1. freestanding (011)-oriented monoclinic Hf$_{0.5}$Zr$_{0.5}$O$_2$ (P21/c) thin film with a thickness of 8 cation layers, alternating Hf and Zr planes, 3 HF adsorbed per 38 Å² cell on each surface: one-shot HSE06 on r2SCAN+rVV10 orbitals and geometries (remark: not checked against measurements; sensitive to the arrangement of H; the k-mesh can miss a band edge) electron affinity (E$_{vac}$ − bulk E$_C$), higher-E$_{vac}$ face 3.15 eV, electron affinity χ of the lower-E$_{vac}$ face, referenced to the bulk conduction band minimum 3.09 eV